First-principles data

Calculations on Zr2TiAl (Fm-3m) with r2SCAN yield a colour parameter L* of 77, a CIE 1976 a* coordinate of -2, a b* coordinate in CIELAB colour space of -1 and a chroma (C*ab) of 2.
Calculations on Ca2RhZn2 (Immm) with r2SCAN yield a colour parameter L* of 81, a CIE 1976 a* coordinate of 0.00, a b* coordinate in CIELAB colour space of 1 and a chroma (C*ab) of 1.
Calculations on RaInP (Pnma) with r2SCAN+rVV10 yield a colour parameter L* of 70, a CIE 1976 a* coordinate of -2, a b* coordinate in CIELAB colour space of -1 and a chroma (C*ab) of 2.
With r2SCAN, we obtain for SrPd4Si4 (P42/nmc) a colour parameter L* of 79, a CIE 1976 a* coordinate of -2, a b* coordinate in CIELAB colour space of 4 and a chroma (C*ab) of 5.
With r2SCAN, we obtain for Ti4C2AsS (P-6m2) a colour parameter L* of 75, a CIE 1976 a* coordinate of 2, a b* coordinate in CIELAB colour space of 8 and a chroma (C*ab) of 8.
With r2SCAN, we obtain for Na2PdAuIn4 (Amm2) a colour parameter L* of 83, a CIE 1976 a* coordinate of 1, a b* coordinate in CIELAB colour space of 2 and a chroma (C*ab) of 2.
Calculations on Hf2Pd (I4/mmm) with r2SCAN yield a colour parameter L* of 80, a CIE 1976 a* coordinate of 3, a b* coordinate in CIELAB colour space of 3 and a chroma (C*ab) of 5.
With r2SCAN, we obtain for Ni5ZnTe (P4/mmm) a colour parameter L* of 85, a CIE 1976 a* coordinate of -1, a b* coordinate in CIELAB colour space of 9 and a chroma (C*ab) of 9.
Calculations on Y2MnRu3 (R-3m) with r2SCAN yield a colour parameter L* of 84, a CIE 1976 a* coordinate of -1, a b* coordinate in CIELAB colour space of 5 and a chroma (C*ab) of 5.
With r2SCAN+rVV10, we obtain for Ba2Au3ZnBi4 (P-4m2) a colour parameter L* of 76, a CIE 1976 a* coordinate of 0.00, a b* coordinate in CIELAB colour space of 0.00 and a chroma (C*ab) of 1.
Calculations on Ti6Sn2Sb (P-62m) with r2SCAN yield a colour parameter L* of 73, a CIE 1976 a* coordinate of 2, a b* coordinate in CIELAB colour space of -5 and a chroma (C*ab) of 6.
With r2SCAN, we obtain for Mn2Ni9Zn (P4/mmm) a colour parameter L* of 82, a CIE 1976 a* coordinate of 1, a b* coordinate in CIELAB colour space of 1 and a chroma (C*ab) of 2.
With r2SCAN, we obtain for Ca5Cu2Au (I4/mcm) a colour parameter L* of 86, a CIE 1976 a* coordinate of 0.00, a b* coordinate in CIELAB colour space of 5 and a chroma (C*ab) of 5.
With r2SCAN, we obtain for Mg2Ga6Ge (Immm) a colour parameter L* of 94, a CIE 1976 a* coordinate of 0.00, a b* coordinate in CIELAB colour space of -1 and a chroma (C*ab) of 1.
Calculations on A15 chromium with r2SCAN yield a colour parameter L* of 84, a CIE 1976 a* coordinate of 1, a b* coordinate in CIELAB colour space of 3 and a chroma (C*ab) of 3.
Calculations on Nb3Rh2Au (P4/mmm) with r2SCAN yield a colour parameter L* of 83, a CIE 1976 a* coordinate of -1, a b* coordinate in CIELAB colour space of 6 and a chroma (C*ab) of 7.
With r2SCAN, we obtain for La2Rh2Ga3 (C2/m) a colour parameter L* of 77, a CIE 1976 a* coordinate of 2, a b* coordinate in CIELAB colour space of 2 and a chroma (C*ab) of 3.
Calculations on Ti3Co2Au (P4/mmm) with r2SCAN yield a colour parameter L* of 73, a CIE 1976 a* coordinate of 4, a b* coordinate in CIELAB colour space of -6 and a chroma (C*ab) of 7.
Calculations on TiNi7 (Fm-3m) with r2SCAN yield a colour parameter L* of 83, a CIE 1976 a* coordinate of -1, a b* coordinate in CIELAB colour space of 0.00 and a chroma (C*ab) of 1.
Calculations on Nb8In (I4/mmm) with r2SCAN yield a colour parameter L* of 82, a CIE 1976 a* coordinate of 1, a b* coordinate in CIELAB colour space of 7 and a chroma (C*ab) of 7.
With r2SCAN, we obtain for ScAgZn (P6_3/mmc) a colour parameter L* of 78, a CIE 1976 a* coordinate of -1, a b* coordinate in CIELAB colour space of 3 and a chroma (C*ab) of 3.
Calculations on V5Mo4Co (P4/mmm) with r2SCAN yield a colour parameter L* of 81, a CIE 1976 a* coordinate of 1, a b* coordinate in CIELAB colour space of 1 and a chroma (C*ab) of 2.
Calculations on Y4Sb3Se (Cmmm) with r2SCAN+rVV10 yield a colour parameter L* of 67, a CIE 1976 a* coordinate of -2, a b* coordinate in CIELAB colour space of 0.00 and a chroma (C*ab) of 2.
With r2SCAN, we obtain for Mg2Ir3Al9 (Cmcm) a colour parameter L* of 76, a CIE 1976 a* coordinate of 1, a b* coordinate in CIELAB colour space of 6 and a chroma (C*ab) of 6.